Crystal  System  Method  Remark  Result
gaseous Rh(hfac)(C2H4)2⁺  doublet, cation of: bis(ethylene)(hexafluoroacetylacetonato)rhodium  ωB97X-D3(BJ)  -  rhodium–oxygen distance (centre to ligand) 1.997 Å; rhodium–carbon distance (centre to ligand) 2.229 Å; C2H4-Rh-C2H4 angle 98 degrees; smallest C2H4-Rh-O angle 85 degrees; largest C2H4-Rh-O angle 177 degrees; O–Rh–O valence angle 92 °
gaseous Rh(OAc)⁻  quartet, anion of: (acetato)rhodium  ωB97X-D3(BJ)  a ground state's spin is unsure  rhodium–oxygen distance (centre to ligand) 2.458 Å; O–Rh–O valence angle 54 °
gaseous Rh(thd)(cod)  cod: 1,5-cyclooctadiene, thd: 2,2,6,6-tetramethyl-3,5-heptanedionato  PBE0-D3(BJ)  -  r(Rh-O) between the central atom and the ligand 2.032 Å; shortest Rh-C bond in the coordination sphere of the central atom 2.087 Å; maximum Rh-C distance between the central atom and its ligands 2.103 Å; intrinsic atomic orbital charge on the central Rh 0.67 e; q_Bader(Rh), central atom 0.70 e
gas-phase protolysis Rh(acac)3 + HI → Rh(acac)2I + Hacac  Hacac: acetylacetone (enol), acac: acetylacetonate  ωB97X-D3(BJ)  -  first reactant's reacting Rh–O bond length 2.00 Å; Mayer bond index for the Rh-O bond that reacts in the first reactant 1.11; Hirshfeld atomic charge on rhodium in reactant 1 0.56 e; H–I bond length (reacting bond, second reactant) 1.61 Å; MBO of the reacting H–I bond in reactant 2 0.99
gaseous Rh(dmae)⁺  doublet, cation of: (2-dimethylaminoethoxo)rhodium  ωB97X-D3(BJ)  -  Rh–O interatomic distance 1.823 Å; Rh–N interatomic distance 2.040 Å; N–Rh–O valence angle 87 °
transition state of the gas-phase ligand exchange Rh(hfac)(CO)2 + Al(CH3)3 → Rh(CH3)(CO)2 + Al(hfac)(CH3)2  singlet path, step 1 of 2; hfac: hexafluoroacetylacetonate  ωB97X-D3(BJ)  -  Rh–O distance (bond broken in the reaction) 2.08 Å; MBO of the Rh–O bond that breaks in the reaction 0.46; Al–C distance (bond broken in the reaction) 2.01 Å; MBO of the Al–C bond that breaks in the reaction 0.88; d(Rh–C) for the bond formed by the reaction 2.60 Å; Rh-C Mayer bond order (bond formed by the reaction) 0.26
gaseous Rh(acac)3  name: tris(acetylacetonato)rhodium  ωB97X-D3(BJ)  -  rhodium–oxygen distance (centre to ligand) 1.996 Å; minimum bond angle θ(O–Rh–O) 88 °; maximum bond angle θ(O-Rh-O) 176 °
gas-phase reaction RhCl(PF3)2 + HCOOH → Rh(HCOO)(PF3)2 + HCl  -  ωB97X-D3(BJ)  -  length of the newly formed Rh–O bond in the first product 2.12 Å; BO_Mayer(Rh–O) of the new bond in product 1 0.87; Hirshfeld charge of Rh in the first product 0.15 e; newly formed H–Cl bond distance in product 2 1.28 Å; Mayer bond order of the second product's new hydrogen–chlorine bond 0.99